Simulation summary

PBEsol on HSE06 geometries gives germanium substituting for silicon next to boron substituting for carbon (Ge_Si–B_C) in 4H-SiC (P63mc, #186) (4H polytype, charge 0, spin 1/2, on the hexagonal site of Si and the quasi-cubic site of C, about C1 symmetry, nucleus: Si with 4 C at 1.88 to 1.89 Å, 4.81 Å from the atom with the most spin) (remark: rough, as it's sensitive to the k-mesh; the isotropic part lacks core polarization) an A_iso(²⁹Si) of 5.56 MHz and an A_dip(²⁹Si) (A∥ = A_iso + 2A_dip) of -2.38 MHz.
r²SCAN+rVV10 gives a surface Ti atom (bonded to 5 O, and to F of the adsorbate; 0.7 Å below the adsorbate-free surface's top heavy atom) beside intact adsorbed XeF2 on TiO2(101) (anatase, clean surface) (0.86 nm⁻² coverage) (remark: at best metastable, as a reacted form is lower) a smallest bond length d(Ti–O) of 1.83 Å, a longest Ti-O bond distance of 2.06 Å and a Ti–F(ads) bond length of 2.17 Å.
CCSD(T)//ωB97X-D3(BJ) gives the gas-phase dissociative electron attachment e⁻ + AlCl(NMe2)2 → Al(NMe2)2⁻ + Cl (remark: not checked against measurements) a thermodynamic threshold (T = 0 K) of 4.02 eV.
HSE06 ΔSCF on r²SCAN+rVV10 geometries predicts that a Cl atom (bonded to Hf; accepting an H bond from O; one of 2 alike) of intact adsorbed HfCl4 on hydroxylated α-Al2O3(0001), with 5.1 terminal OH and 5.1 bridging OH per nm² (coverage 0.73 per nm²) (remark: not checked against measurements; a bond of the surface opens) has a chemical shift ΔEb of the chlorine 2p3/2 binding energy relative to chlorine bonded to hafnium in HfCl4 vapour of -1.26 eV.
transition-state theory on r²SCAN+rVV10 gives a single Zn atom adsorbed on Mg(0001) (remark: this method missed its lab check on barriers; only a scale, as the barrier is under 3 kT) a single-path hopping rate in the most favourable direction at 25 °C of 2.6e+11 s⁻¹, a single-path hopping rate in the most favourable direction at 100 °C of 3.7e+11 s⁻¹, a single-path hopping rate in the most favourable direction at 250 °C of 5.7e+11 s⁻¹ and a single-path hopping rate in the most favourable direction at 400 °C of 7.1e+11 s⁻¹.
HSE06 on r²SCAN+rVV10 geometries predicts that w-AlN with 25% of the cation sites occupied by Mg and 25% by Hf (dopants filling adjacent c-planes in sequence) (Al24Mg12Hf12N48 cell relaxed to zero stress, P reversal in 48 f.u., lowest-energy path obtained with no constraints imposed) (remark: not checked against measurements; its saddle is one of uniform reversal) has a polarization reversal barrier of 44.4 meV per formula unit.
HSE06-D3(BJ)//r²SCAN+rVV10 with a ωB97M-V cluster correction gives the etch step (*N)Si(OH)3 + H2O(g) → *NH + Si(OH)4(g) (H2O breaking the last Si-N back bond, with a neighbouring group of the surface as the proton's relay; once the site has reacted with 2 H2O) on β-Si3N4(0001) with 6.0 NH2 and 6.0 NH per nm² (1.50 nm² cell) (remark: not checked against measurements) a pre-reaction adsorption energy (negative = favorable) of -0.55 eV, a net energy change from isolated reactants to isolated products of -0.03 eV, an E(adsorbed products) − E(separated reactants) of -1.16 eV and a desorption energy of the gas-phase product of 1.14 eV.
transition-state theory on r²SCAN+rVV10 gives the etch step (*Ge)2(*GeH)Ge(OH) + HCl(g) → (*Ge)(*GeH)GeCl(OH) + *GeH (HCl breaking the Ge-Ge back bond) on germanium (100)-(2×1) surface whose dimers each carry one OH and one H, with OH always on the same side of the row (the Ge atom with initial neighbours O 1.80 Å, Ge 2.44 Å, Ge 2.45 Å, Ge 2.52 Å, cleaving its 2.45 Å bond, 1.28 nm² slab cell) (remark: this method missed its lab check on barriers; a higher saddle may lie on the way; a lower path may exist; the saddle covers only a later part of the step) a log10 of the forward rate per vacant site (s⁻¹) from the gas at a reactant partial pressure of 1 Torr and 250 °C of -10.2 and a log10 of the forward rate per vacant site (s⁻¹) from the gas at a reactant partial pressure of 1 Torr and 600 °C of -4.8.
r2SCAN predicts that an O atom (bonded to 2 In and 1 Ga; 3.12 Å from the defect) at an O vacancy (charge 0; the missing O was bonded to 3 In and 1 Ga; nearest metals In at 1.9 Å, In at 2.1 Å, In at 2.4 Å, Ga at 2.4 Å and Ga at 3.7 Å) in amorphous In-Ga-Zn oxide (In:Ga:Zn = 3:2:1) (remark: not checked against measurements; a learned potential made the glass; it may ionize in a larger cell; with the core hole its sign may differ) has an initial-state O 1s core-level shift (CLS) from the mean O binding energy in the defect-free film of -0.74 eV and a defect-induced initial-state shift in the O 1s binding energy of the same atom of -0.11 eV.
B3LYP-D4/C-PCM gives the third intermediate in the aqueous cleavage of the Ge-O bond of GeF3-OSi(OH)3 (a cluster model of a silicate of Ge) by water (3 further explicit waters, in pure water, associative path; at this point: adduct) a germanium–oxygen separation along the bond to the leaving group of 2.020 Å.
r²SCAN+rVV10 gives one H2O molecule in amorphous GeS2 (at one cell's bottleneck, centred 1.6 Å from the nearest atom of the undisturbed glass, closest contact H to S 2.27 Å) (remark: not checked against measurements; a learned potential made the glass; a lower path may be missing) an activation energy for permeation, from the gas phase to the top of the easiest path through the glass of 0.02 eV, a percolation barrier for diffusion through the glass, measured from the deepest site of 0.88 eV and a zero-point vibrational energy correction to the permeation barrier height of 0.06 eV.
LAK ΔSCF on r²SCAN geometries gives an O atom (neighbours Ga at 1.84 Å (which has 4 O), Zn at 1.88 Å (4 O), Zn at 1.91 Å (4 O)) in a-GaZnO (Ga:Zn = 1:5) (quenched sample no. 4, free of defects) (remark: not checked against measurements; a learned potential made the glass) a XPS chemical shift ΔEb of the O 1s level relative to its mean in the defect-free film of 0.07 eV.
HSE06 predicts that V_O near the a-ZrO2/a-Al2O3 interface (4.1 Å deep in the a-Al2O3 layer measured from interface 1, bonded to 3 Al) (remark: one site in one model; a nearby site is lower; a lower state of another sort isn't counted; includes a wider rearrangement of the stack; not converged with the cell's size; a lower structure may be missing; this method missed its lab check) has a trap energy ET − EV for the +2/+1 transition, with respect to the a-ZrO2 valence band of 4.17 eV, a depth of the (+2/+1) defect level below the conduction band edge of amorphous ZrO2 of 0.89 eV, a trap energy ET − EV for the +2/+1 transition, with respect to the a-Al2O3 valence band of 4.08 eV and a depth of the (+2/+1) defect level below the conduction band edge of amorphous Al2O3 of 1.35 eV.
HSE06 gives phosphorus substituting for silicon next to fluorine substituting for oxygen (P_Si–F_O) in zircon-type ZrSiO4 (charge -1, spin 1/2, about C1 symmetry, nucleus: Zr with 7 O at 2.14 to 2.33 Å and 1 F at 2.18 Å, with the most spin) (remark: hardly checked against measurements for such a metal; this charge is never the stable one; the orbital term is left out, and may be large; the isotropic part lacks core polarization) a ⁹¹Zr anisotropic hyperfine coupling constant b (A∥ = a + 2b) of 11.9 MHz.
harmonic transition-state theory on rev-vdW-DF2 gives the reaction Mo(CH2CHCHCH2)3* → Mo(CH2CHCHCH2)2* + CH2CHCHCH2* on Mo(110) precovered with 11.4 O per nm² (1.75 nm² cell) (remark: this method missed its lab check on clean surfaces' barriers; the layer has a lower arrangement that the search missed; the barrier may be far too high, as the path may not begin at the reactant's lowest pose; the layer rearranges into a higher form than its reference, and a lower one may exist; only an estimate, as no saddle converged; may be too fast, as any rise to the separated fragments isn't counted) a log10 of the rate constant of the forward reaction in s⁻¹ at 200 °C of -8.4, a log10 of the rate constant of the forward reaction in s⁻¹ at 300 °C of -4.5 and a log10 of the rate constant of the forward reaction in s⁻¹ at 400 °C of -1.8.
harmonic transition-state theory on optB88-vdW//rev-vdW-DF2 predicts that the reaction CH3CH2I* → CH2CH2I* + H* on Ir(111) precovered with 1.9 (EtCp) per nm² (1.61 nm² cell) (remark: the same calculation in rev-vdW-DF2 missed its lab check on clean surfaces' barriers; any barrier to entering the layer is left out; further bonds break past the saddle) has a log10(reaction probability per collision from the gas) at 300 °C, site blocking by the layer ignored of 0.0.